Computed values

* GdBi3V4O16 (C222, No. 21): r²SCAN computed band gap including spin-orbit coupling 2.84 eV
* Mn3SnO8 (P6_3mc, No. 186): r2SCAN+U Pugh's ductility index (B/G) 1.90, compressional wave velocity 6.88 km/s, transverse elastic wave velocity v_t 3.83 km/s, average elastic wave velocity v_m 4.26 km/s, Debye temperature 571 K, minimum lattice thermal conductivity κ_min 1.6 W m-1 K-1
* MgCu6Al6 (Immm, No. 71): r²SCAN width of the hyperbolic region 0.00 eV, average interband ε₂ between 800 and 2500 nm 57
* Y2Ga3 (Fdd2): r²SCAN R at λ = 450 nm 48 %, R at λ = 550 nm 55 %, R at λ = 633 nm 56 %, R at λ = 650 nm 56 %
* RbKBeBr4 (P21/m): r2SCAN+rVV10 m_h* along b 0.54 mₑ, hole effective mass at 6° from the a axis 22 mₑ
* Ba2TiAs2 (Ibam, No. 72): HSE computed bandgap energy 0.00 eV
* Zr5TaN6 (C2/m): r²SCAN R at λ = 450 nm 82 %, R at λ = 550 nm 92 %, R at λ = 633 nm 94 %, R at λ = 650 nm 95 %
* Ba3In2O4S2 (I4/mmm, No. 139): r²SCAN average QTAIM atomic volume of Ba 23.8 Å^3, average QTAIM atomic volume of In 14.6 Å^3, average QTAIM atomic volume of O 15.1 Å^3, average QTAIM atomic volume of S 30.2 Å^3
* Sr2InBi2 (Cmc2_1, No. 36): r2SCAN+rVV10 number of electrons in occupied 5s states per In atom 1.4, occupied In 5s band center relative to the Fermi level -5.62 eV, number of electrons in occupied 5p states per In atom 2.1, number of electrons in occupied 6s states per Bi atom 1.8, occupied Bi 6s band center relative to the Fermi level -11.33 eV, number of electrons in occupied 6p states per Bi atom 4.2
* CaCo2Si4O12 (C2, No. 5): r2SCAN+U first-order pressure coefficient of the electronic gap 3.0 meV/GPa, computed change in band gap per unit volumetric strain -0.36 eV, computed V(∂E_g^dir/∂V) -0.36 eV, d ln M/d ln V 0.05, bulk modulus B 120 GPa
* SrPb5Br12 (C2/m): r2SCAN+rVV10 energy above the hull (EAH) 42 meV per atom, cohesive energy 3.20 eV/atom, density ρ 5.44 g/cm^3, formation energy with SOC -1.161 eV/atom
* In2Ga4O9 (P-3c1, No. 165): r2SCAN shifted to the HSE06 gap n_o(589 nm) 2.01, index of refraction along c at a wavelength of 589 nm 1.98
* Cs2PdC2 (P-3m1): r²SCAN computed E_g^dir 1.95 eV
* NaLiZn2Cl6 (C2/c, No. 15): r2SCAN+rVV10 hole effective mass at 4° from [10−1] 0.87 mₑ, effective mass of holes at 21° to the ab-plane normal 4.3 mₑ
* Sc5Ru (C2/m, No. 12): r²SCAN plasma frequency 1.91 eV, RMS Fermi velocity 1.99 ×10⁵ m/s, electrical resistivity times electron MFP 29.3 ×10⁻¹⁶ Ω m², minimum plasma frequency 1.61 eV, Drude plasma energy (maximum over directions) 2.16 eV, best-axis ρλ 24.3 ×10⁻¹⁶ Ω m²
* KSrIrO3 (C2/m): HSE computed bandgap energy 0.00 eV